Computed values

Formula & Symmetry & Functional & Remark & Formation energy from the elements [eV/atom] \\
\hline
HfTaMnAu9 & I4/mmm & r2SCAN & - & -0.05 \\
ZrGeSeTe3 & Cmc21 & LDA & doubtful: it includes the strain energy of another functional's geometry & -0.61 \\
Sc4GaAlN2 & P-6m2 & LDA & doubtful: it includes the strain energy of another functional's geometry & -1.43 \\
Ga2Mg3Bi3 & Fmmm & AM05 & doubtful: it includes the strain energy of another functional's geometry & -0.05 \\